Crystal & Symmetry & Method & Magnetization M [μ_B/atom] \\
\hline
ThPtBe & P-6m2 & r2SCAN & 0.00 \\